crystal; space group; system; theory; remark; result
wurtzite GaN; P63mc; Mn on Ga's site next to interstitial H, charge 0, spin 5/2, about C3v symmetry, nucleus: Ga with 4 N at 1.93 to 1.95 Å, 3.85 Å from the atom with the most spin, mean of 3 alike; PBEsol on HSE06 geometries; -; "⁶⁹Ga quadrupole coupling constant 10.4 MHz; ∫(ρ↑ − ρ↓) dV over the atom's Voronoi cell 0.001 electrons"
beta-gallium sesquioxide; -; pair made of a F atom occupying an O lattice site and a Li atom occupying a Ga lattice site, charge +1, spin 1, on the Ga site with 4 O at a mean 1.84 Å and the O site with 3 Ga at a mean 1.91 Å, about Cs symmetry, nucleus: Ga with 4 O at 1.82 to 1.89 Å, 1.89 Å from the atom with the most spin, mean of 2 alike; r2SCAN on HSE06 geometries; the sign means little, as η is near 1; ⁶⁹Ga quadrupole coupling constant 20.9 MHz